Simulation summary

## ordered Hf0.5Zr0.5O2 in Pc, Al–La complex (AlHf–LaZr), polar orthorhombic phase, Hf and Zr in alternate (001) planes, charge -1, spin 1/2, about C1 symmetry, nucleus: Zr with 7 O at 2.06 to 2.28 Å, 2.14 Å from the atom with the most spin
PBEsol on HSE06 geometries results
remark: this charge is never the stable one; the isotropic part lacks core polarization
⁹¹Zr dipolar hyperfine term T (A∥ = a_iso + 2T): -0.40 MHz

## zircon-type ZrSiO4, La–vacancy complex (LaZr–VO), charge -2, spin 1/2, about Cs symmetry, nucleus: Zr with 7 O at 2.13 to 2.32 Å, with the most spin
DD-PBE0 on HSE06 geometries results
remark: hardly checked against measurements for such a metal; the orbital term is left out, and may be large; the isotropic part lacks core polarization
⁹¹Zr dipolar hyperfine term T (A∥ = a_iso + 2T): -19.3 MHz

## monoclinic ZrO2 in P21/c, N–Sc complex (NO–ScZr), charge +1, spin 1/2, on the O site with 3 Zr at a mean 2.09 Å, about C1 symmetry, nucleus: Zr with 6 O at 2.06 to 2.27 Å and 1 N at 2.25 Å, 2.25 Å from the atom with the most spin
r²SCAN on HSE06 geometries results
remark: the isotropic part lacks core polarization; in a test radical the isotropic part was over 25% off the all-electron value
⁹¹Zr dipolar hyperfine term T (A∥ = a_iso + 2T): 0.81 MHz

## wurtzite AlN in P63mc, Zr on Al's site next to a vacancy of N, charge +1, spin 1/2, about Cs symmetry, nucleus: Zr with 4 N at 2.04 to 2.79 Å, part of the defect and with the most spin
HSE06 results
remark: hardly checked against measurements for such a metal; the orbital term is left out, and may be large; the isotropic part lacks core polarization
⁹¹Zr dipolar hyperfine term T (A∥ = a_iso + 2T): 17.0 MHz